Calculated properties

compound	symmetry	system	theory	remark	result
Co8NiB2Si4	I-42m	neutral B vacancy, 30-atom cell	r2SCAN	-	density of states within about 0.4 eV of the Fermi level 0.849 states/eV per atom
Cd₅HgS₃Te₂Se	Cm	-	Stillinger-Weber (force field)	-	transverse speed of sound in a polycrystal 2.174 km/s; elastic Debye temperature 237.0 K
LaAu₁₀Ag₂	P1̄	neutral La self-interstitial (Laᵢ), 26-atom cell	vdW-DF2	-	density of states within about 0.4 eV of the Fermi level 0.358 states/eV per atom
Cd3Hg5Se8	Pm	Zn substituting for Cd (site 1 of 3), 1 in 6	PBEsol	-	substitution energy -0.1 eV
clinopyroxene magnesium metagermanate	-	substitutional P on the O site (P_O) (site 2 of 3), 1 in 24	SCAN	-	net spin moment of the cell 1 μB; largest spin moment on one atom 0.356 μB
Pb₆Se₅S	P6̄2m	-	MACE-MPA-0 (machine-learned potential)	-	highest zone-centre vibration of the computed cell 154.7 cm⁻¹; energy of mixing from PbS and PbSe in the P63/mmc structure -0.802 meV/atom
(100) Mg₄NiO₅ surface	C2/m	8.6 Å film	vdW-DF2	-	largest spin moment on one atom 1.476 μB
(100) VCr₇ surface	I4/mmm	6.0 Å film	PBEsol	-	surface energy 3.6 J/m2
InGa₇Se₄S₄	Pm	substitutional As on the Se site (As_Se) (site 3 of 4), 1 in 8	PET-OMat-S+D3(BJ) (machine-learned potential)	-	substitution energy 1.3 eV
(110) B2 ScZn surface	-	11.7 Å film	PBEsol	-	surface energy 1.5 J/m2
ScTeI	Pmmn	sheet, 2 layers	HISS	-	computed smallest direct gap 1.868 eV; hole mass (harmonic mean over directions) 0.269 m_e
Sr3Cu2Sn7	P2/m	-	MGGAC	-	density of states within about 0.4 eV of the Fermi level 0.374 states/eV per atom
(010) Ca₂Ga₃Al surface	Cm	9.0 Å film	LDA	-	density of states within about 0.2 eV of the Fermi level 0.535 states/eV per atom
Sn2O3	-	sheet	HSE06	-	electron affinity 3.0 eV
ZrW₄Mo₅	P4/mmm	-	OFR2	doubtful: it includes the strain energy of another functional's geometry	formation energy 0.0 eV/atom
InMnBr₃	Pnma	-	vdW-DF2	-	largest spin moment on one atom 4.374 μB
CaMg₂AsSb	P3m1	neutral Mg-on-Ca antisite (Mg_Ca), 45-atom cell, from the pure elements	r2SCAN	-	formation energy 2.1 eV
Zr₂Nb₃Fe	R3̄m	-	HSE06	-	formation energy 0.1 eV/atom
AuAg₈	I4/mmm	-	PET-OMAD-S (machine-learned potential)	-	volume 17 Å³/atom
GaAl₅N₃P₃	P3m1	substitutional Ge on the P site (Ge_P) (next to 4 Al), 1 in 12	r2SCAN+D3(BJ)	doubtful	substitution energy 2.3 eV
RbYTl₂I₆	R3	-	r2SCAN	-	bulk modulus 12 GPa
Zr2Ir	I4/mcm	(101) surface, 10.6 Å film	r2SCAN	-	surface energy 1.9 J/m2
GaBNP	Pmc2₁	substitutional Si on the B site (Si_B), 1 in 8	r2SCAN	-	substitution energy 0.6 eV
(112̄0) KMg₂Cd₂As₃ surface	R3̄m	4.4 Å film	LDA	-	ionization energy 4.4 eV